Computed values

Calculations on a sheet of triclinic PdPtTe4O10 in No. 2 (2 layers thick) with LDA yield a CBM depth below vacuum of 4.2 eV.